Calculated properties

* h-boron nitride (space group P6₃/mmc), Mg(B)–O(N) pair, at the experimental lattice constants, +1 charge state, spin-1/2, near-Cs symmetry: HSE06 N↑ − N↓ summed over all B atoms 0.03 electrons, N↑ − N↓ summed over all Mg atoms 0.00 electrons, N↑ − N↓ summed over all N atoms 0.98 electrons, N↑ − N↓ summed over all O atoms 0.00 electrons
* bare Cu(100), ordered monolayer of the carboxylic acid C13H10O2 (R-COOH → RCOO* + ½ H2, R = biphenyl-4-yl), 4.51 molecules per nm², 2 per cell: BEEF-vdW on rev-vdW-DF2 geometries (remark: not checked against measurements) ΔE_rxn per molecule (vs uncoated surface + gas, negative if favourable) -1.23 eV, substrate work function before coating 4.73 eV
* Nb_Ge-doped rutile-type GeO₂ (P42/mnm) at 2.08% Ge-site occupancy (7.5×10^20 cm^-3), neutral dopants arranged periodically, fixed undoped r2SCAN cell, without spin-orbit interaction: r2SCAN (remark: not checked against measurements) electron–dopant scattering potential (rms matrix element × cell volume) for states 0.62 Å⁻¹ apart and 1.07 eV from the band edge 14 eV Å³
* monoclinic hafnium oxide (space group P2₁/c), Mg(Hf)–Si(Hf) pair, charge -1, spin 1/2, about C1 symmetry, nucleus: Si with 5 O at 1.67 to 1.84 Å, part of the defect, 1.72 Å from the atom with the most spin: DD-PBE0 on HSE06 geometries (remark: this charge is never the stable one; the isotropic part lacks core polarization) isotropic part of the ²⁹Si hyperfine tensor 21.4 MHz, ²⁹Si dipolar hyperfine coupling T (A∥ = a_iso + 2T) -0.55 MHz
* HBr on AlN(101̄0) capped by one F per surface Al and one H per surface N, not dissociated, surface concentration 1.08E14 cm-2: rev-vdW-DF2//r²SCAN+rVV10 (remark: not checked against measurements) adsorbate binding energy Eb (more negative = stronger binding) -0.36 eV
* a-In-Zn-O (cation ratio In:Zn = 1:5), O atom (bonded to 4 Zn; 1.80 Å from the defect) at interstitial H (charge -1; as a hydroxyl; nearest metals Zn at 2.5 Å, Zn at 2.5 Å, Zn at 2.6 Å, Zn at 2.7 Å and In at 2.9 Å): LAK on r²SCAN geometries (remark: such values missed their lab check; a learned potential made the glass; it may ionize in a larger cell; metals trap two of the electrons, and in HSE06 such forms are almost never as stable as charge +1; includes a lasting rearrangement of the glass) nuclear quadrupole coupling constant C_Q of ¹⁷O -2.16 MHz
* wurtzite gallium nitride (space group P6₃mc), Sn(Ga)–V(N) pair, global-minimum configuration found for each charge state: HSE06 (remark: it may have changed its form; not checked against measurements) (+2/+1) charge transition level above the VBM at -2% biaxial strain in the (001) plane 2.312 eV
* baddeleyite (zirconia), Ge(Zr)–Ge(Zr) pair, charge +1, spin 1/2, about Ci symmetry, nucleus: Zr with 7 O at 2.02 to 2.72 Å, 2.72 Å from the atom with the most spin, mean of 2 alike: PBEsol on HSE06 geometries (remark: the isotropic part is numerically unsure by about 3 MHz; the isotropic part lacks core polarization) a_iso(⁹¹Zr) 0.98 MHz
* a free-standing (101) film of 6 cation layers cut from tetragonal (P42/nmc) ZrO2, indexed on a 3.6 × 3.6 × 5.2 Å cell, with 2 H2O taken up on each face, doped with 1 Sr for Zr and 1 O vacancy per 45 Å² cell, dopants in the second cation layer: PBEsol on r²SCAN+rVV10 geometries (remark: the same calculation in r2SCAN+rVV10 missed its lab check; includes a lasting rearrangement of the host; includes a rearrangement of a face with the dopants in the middle) E_seg relative to the middle of the film (negative means favorable) -0.725 eV per Sr
* Si(110) with a single hydrogen atom chemisorbed on each first-layer silicon atom, etch step (*Si)Si(OH)3 + H2O(g) → *SiH + Si(OH)4(g) (H2O breaking the last Si-Si back bond; once the site has reacted with 2 H2O), lateral cell size: 1.25 nm²: HSE06-D3(BJ)//r²SCAN+rVV10 with a ωB97M-V cluster correction (remark: r2SCAN+rVV10 missed its lab check on barriers; may include the relief of strain in an etched pit) backward barrier from the surface-bound products 3.58 eV
* initially bare α-MoO3(010), after replacing 3.1 O per nm² by S, reaction O(surface) + H2S(g) → S(surface) + H2O(g), in-plane supercell area: 1.29 nm2: (RPA+rSE)@PBEsol//r²SCAN+rVV10 (remark: not checked against measurements; rSE may overbind here; the slab may be too thin) integral reaction energy at this coverage, averaged from zero coverage -0.01 eV
* alpha-alumina (space group R3̄c), Zn(Al)–Zn(Al) pair, charge -1, spin 1/2, about C1 symmetry, nucleus: Zn with 6 O at 1.93 to 2.16 Å, part of the defect, 1.96 Å from the atom with the most spin: HSE06 (remark: HSE06, which gave the structure, may spread the hole too far) eQV_zz/h (⁶⁷Zn) 16.6 MHz, η 0.73, Voronoi spin population of the atom 0.041 electrons, s contribution to the site's PAW-sphere spin magnetisation -0.007 electrons, d-projected spin magnetization within the atom's PAW sphere 0.050 electrons
* single interstitial Rh atom in a-TiO₂, q = +1, EF = Eg/2 above the VBM, average of the lowest-energy sites of all cells: r²SCAN+rVV10 on r²SCAN geometries (remark: not checked against measurements; a learned potential made the glass) heat of solution relative to bulk Rh 0.39 eV, solution energy relative to a free Rh atom -5.40 eV
* amorphous InGaZnO_x (In/Ga/Zn molar ratio 1/2/1), O atom (neighbours Ga at 1.89 Å (which has 4 O), Ga at 1.94 Å (5 O), Ga at 1.95 Å (4 O); 3.29 Å from the defect) at an O vacancy (charge +2; the missing O was bonded to 1 In and 2 Ga; nearest metals Ga at 2.1 Å, Ga at 2.3 Å, In at 3.2 Å, In at 3.4 Å and Ga at 3.5 Å): r2SCAN (remark: such values missed their lab check; a learned potential made the glass; the structure isn't a minimum in HSE06; includes a lasting rearrangement of the glass) nuclear quadrupole coupling constant C_Q of ¹⁷O 5.85 MHz, quadrupole asymmetry parameter η 0.51
* As vacancy near the heterointerface of In₀.₅Al₀.₅As grown pseudomorphically on In₀.₅Ga₀.₅As(001), 5.1 Å into the In0.5Al0.5As from interface 1, at a site bonded to 2 Al + 2 In, Fermi level at the VBM of In0.5Ga0.5As, against grey As: HSE06 (remark: one site in one model; not checked against measurements) formation energy, charge state +1 2.59 eV, formation energy, charge state 0 3.43 eV, formation energy, charge state -1 4.09 eV
* amorphous InGaZnO₄ surface carrying 6.9 × 10¹⁴ OH/cm², loss peak (mostly the symmetric C-H stretch of CH3 bonded to C) in the infrared difference spectrum (after less before, reacting groups only, field normal to the surface, 20 cm-1 line width) of the step O-SiH2(NHtBu)* + H2O → O-SiH2(OH)* + tBuNH2 (earlier: SiH2(NHtBu)2 binds at O-H and loses NHtBu as tBuNH2), slab model with a cell area of 1.2 nm²: r²SCAN+rVV10 (remark: not checked against measurements; one small patch, and a learned potential made the glass; the product may have lower forms) IIR lost per cell (one line of equal height) 8.6 km/mol
* TiN (titanium nitride) (space group Fm3̄m), ordered alloy with Mo substituting for 1 of 8 Ti atoms, neutral Ti7MoN8 cell of symmetry Fm-3m, in tension along [100], other stresses relaxed: PBEsol (remark: not checked against measurements; earlier instabilities weren't tested; the pure host has one before its peak; too small to tell from the k-mesh's error) relative change in theoretical tensile strength σth vs. the pure host -0.6 %
* pre-reaction complex of the gas-phase protolysis Ga(C₂H₅)(NH₂)₂ + NH₃ → Ga(NH₂)₃ + C₂H₆, spin singlet: ωB97X-D3(BJ) H-C internuclear distance for the bond formed in going from reactants to products 3.28 angstrom, hydrogen-carbon bond order from Mayer analysis for the bond that the reaction forms 0.00
* beta-Ga2O3 (space group C2/m), Ta on Ga's site, on the Ga site with 6 O neighbours at a mean 2.00 Å, net spin 0 μB at charge +2 and 1 μB at charge +1: DD-r²SCAN (remark: the host also self-traps holes; such values missed their lab check) full width at half maximum of the emission band at 0 K for hole capture at charge +1 0.58 eV
* Ni(CO)₄ adsorbed on the mixed nickel/silicon-terminated (111) face of NiSi already carrying 7.8 nickel adatoms per square nanometer, periodic surface cell of 1.16 square nanometres: rev-vdW-DF2 (remark: this method missed its lab check on clean surfaces; an adsorbed state may be short-lived; it may split as it lands) adsorption energy ΔE_ads (exothermic negative) -2.62 eV
* the aqueous cleavage of the Si-C bond of Si(OH)3-CH3 (a cluster model of a low-k organosilicate) by acid hydrolysis with H3O⁺, 6 further explicit waters, etchant at 1 mol/L, dissociative path: LC-ωPBE-D3(BJ)/SMD//B3LYP-D4 (remark: this method missed its lab check; the change with temperature is unreliable; probably too high, as the hydronium must stay beside the bond) log10 of the Eyring rate constant per bond (s⁻¹) at 80 °C and 1 M etchant -14.7, log10 of the Eyring rate constant per bond (s⁻¹) at 160 °C and 1 M etchant -11.4
* gas-phase ligand-exchange TS for SiH₂I₂ + Ga(CH₃)₃ → SiHI₂CH₃ + GaH(CH₃)₂, on the singlet potential energy surface: ωB97X-D3(BJ) d(Ga–H) of the forming bond 1.75 angstrom, Mayer bond order (MBO) of the Ga–H bond being formed 0.32
* HfZrO₄ (HZO) (space group Pc), C(O)–La(Hf) pair, polar orthorhombic phase, Hf and Zr in alternate (001) planes, charge -1, on the O site with 2 Hf at 2.12 to 2.24 Å and 2 Zr at 2.15 to 2.26 Å, atom: O with 1 Zr at 2.02 Å, 1 Hf at 2.05 Å and 1 La at 2.29 Å, 2.3 Å from the defect: PBEsol ΔSCF on r²SCAN geometries (remark: such values missed their lab check) O 1s core-level shift relative to the same site in the perfect crystal -0.43 eV, O 1s binding energy minus its site-averaged value in the defect-free lattice -0.66 eV
* WC (space group P-6m2), Zr on W's site, rich limits set by the pure elements or spontaneous vacancies, ignoring other compounds: PBEsol on r²SCAN geometries (remark: not checked against measurements; may not be converged with the cell's size) heat of solution of bulk zirconium at the W-rich limit 1.08 eV, heat of solution of bulk zirconium at the C-rich limit 0.59 eV
* reaction Rh(C2H4)2(Cp)* → Rh(cyclo[CCHCHCHCH])(C2H4)2* + H* on Rh(111): harmonic transition-state theory on optB88-vdW//rev-vdW-DF2 (remark: the same calculation in rev-vdW-DF2 missed its lab check on barriers; an adsorbate's ring lies on the surface, and has nearly left its metal) 300 °C reverse rate constant per site at unit coverages, log10(k/s⁻¹) -6.3
* Mg on Ga's site with added H near the interface of amorphous SiO2 on amorphous InGaZnO4, 2.7 Å into the amorphous InGaZnO4 from interface 1: HSE06 (remark: one site in one model) total spin magnetic moment (q = 0) 0.00 μ_B
* a-Ga-Zn-O (cation ratio Ga:Zn = 1:5), Ga atom (bonded to 4 O; 3.73 Å from the defect) at interstitial H (charge -1; as H on metal; nearest metals Zn at 1.7 Å, Zn at 1.8 Å, Zn at 2.8 Å, Zn at 3.3 Å and Zn at 3.4 Å): HSE06 on r²SCAN geometries (remark: such values missed their lab check; a learned potential made the glass; usually not the lowest form at this charge; the sign means little, as η is near 1) nuclear quadrupole coupling constant C_Q of ⁷¹Ga -10.3 MHz
* the reaction CH3CH2I* → CH2CH2I* + H* on Ru(0001) precovered with 4.9 C2H5 per nm², 1.02 nm² cell: optB88-vdW//rev-vdW-DF2 (remark: the same calculation in rev-vdW-DF2 missed its lab check on clean surfaces' barriers; the layer has a lower arrangement that the search missed; the barrier may be too high, as the path starts above the reactants' lowest state; the search may have missed a lower arrangement of the layer; the clean surface's value is doubtful) change in transition-state energy from the clean surface, with both energies relative to the gas 1.50 eV
* a-In-Ga-O (cation ratio In:Ga = 2:1), O atom (bonded to 1 In and 2 Ga; 2.08 Å from the defect) at an O vacancy (charge +2; the missing O was bonded to 2 In and 1 Ga; nearest metals Ga at 1.9 Å, In at 2.5 Å, In at 2.8 Å, In at 3.2 Å and In at 3.6 Å): HSE06 on r²SCAN geometries (remark: such values missed their lab check; a learned potential made the glass; includes a lasting rearrangement of the glass) nuclear quadrupole coupling constant C_Q of ¹⁷O 5.95 MHz
* thermal ALD of CuAl on Al/Cu-terminated η2-CuAl(001) (axes b < c < a) from Cu(P(CH3)3)(acac), then Al(C2H5)3, doses: 10 Pa for 2 s then 100 Pa for 10 s, with 5 s purges, acac: acetylacetonate: a mean-field microkinetic model on optB88-vdW//rev-vdW-DF2 (worse than guessing on published processes) (remark: this model missed its lab check; growth from the precursor alone may be false; the model has no sink for the precursor's carbon, so any that stays limits growth; saturation is unsure, as dense layers rebuild the surface; no growth of CuAl, with solid Al2O3 favoured; that may be false, as this functional puts deposition too far uphill; the co-reactant alone keeps depositing its own metal; not yet steady) net Al growth per cycle at 200 °C -0.0071 atoms/nm², net Cu growth per cycle at 200 °C 0.00 atoms/nm²
* CoCl₂ (101̄4) with one CoCl₂ unit added, reaction Co(OCH3)* + Cl* + CH3OH(g) → Co(OCH3)2* + HCl(g) at the added Co atom (originally bonded to 4 Cl), in-plane supercell area: 1.49 nm2: RPBE//r²SCAN+rVV10 (remark: not checked against measurements; its electronic state is in doubt) reaction energy of the ligand's uptake 0.54 eV
* second transition state in the aqueous oxidation of the Ge-Si bond of GeH₂F-SiH₃ (a cluster model of SiGe) by H₂O₂, 3 further explicit waters, etchant at 1 mol/L, multistep oxidation; at this point: Ge-O forms, Ge-Si breaks and O-O breaks: B3LYP-D4/C-PCM Ge–Si_LG distance (LG: leaving group) 2.485 angstrom, magnitude of the imaginary wavenumber 301 1/cm, incipient Ge–O bond length 2.550 angstrom, bond angle between the attacking and departing groups 44 deg